compound	space group	system	method	remark	result
SrCuP	P6_3/mmc	As_P center, 1 out of 8	GGA-PBEsol	-	density of states within about 0.4 eV of the Fermi level 0.167 states/eV per atom
SiC2N4	Pn-3m	W_Si center, 1 out of 8	GGA-PBEsol	-	net spin moment of the cell 2 μB
K2CuO2	-	(110) film, around 11 Å in thickness, indices relative to the ordered structure's axes	GGA-PBEsol	-	magnetic moment 0.2 μB/atom
YInSe3(100) surface	P2_1/m	slab thickness = 7.0 Å	GGA-PBEsol	-	ionization potential 5.6 eV
Cu3Au-type TiIr3	-	Ta_Ti center, 1 out of 8	MACE-MPA-0 (machine-learned potential)	-	substitution energy 0.1 eV
tantalum digermanide	P3_212	Co_Ge center, 1 out of 18	r2SCAN+rVV10	doubtful: it includes the strain energy of another functional's geometry	substitution energy 0.6 eV
Nb2Ni2GeSi	P4mm	Mo_Nb center (next to 4 Ge, 4 Nb, 4 Ni and 1 Si), 1 out of 8	r2SCAN+SOC	-	density of states within about 0.4 eV of the Fermi level 0.654 states/eV per atom
wolframite indium niobate	-	Sr_Nb center, 1 out of 4	DD-r2SCANH	doubtful	calculated widest gap near the Fermi level 2.521 eV
Ca4PdO6	R-3c	N_O center, 1 out of 24	HSE06	-	calculated widest gap near the Fermi level 2.523 eV; calculated gap between filled and empty levels 2.523 eV; net spin moment of the cell 1 μB; largest spin moment on one atom 0.698 μB
Ba2SrGaO	P4/mmm	-	HSE06	-	bulk modulus 35 GPa
Ba2HfO4	I4/mmm	-	GGA-PBEsol	-	calculated band gap 3.4 eV
cubic perovskite cesium lead bromide	-	-	r²SCAN	-	electron effective mass 0.23 m_e
K4OBr2(100) surface	I4/mmm	slab thickness = 12.8 Å	HSE06	-	calculated band gap 2.0 eV
VWGeSi3(010) surface	Amm2	slab thickness = 9.0 Å	GGA-PBEsol	-	density of states within about 0.2 eV of the Fermi level 0.729 states/eV per atom
TiRh5(100) surface	Cmmm	slab thickness = 3.8 Å	r2SCAN+D3(BJ)	-	density of states within about 0.2 eV of the Fermi level 1.692 states/eV per atom
strontium stannate	Imma	-	LDA	-	median energy of the optical transitions 8.239 eV